crystal  space group  method  calculated bandgap [eV]
Ba2MgBr6  P21/c  HSE06  5.71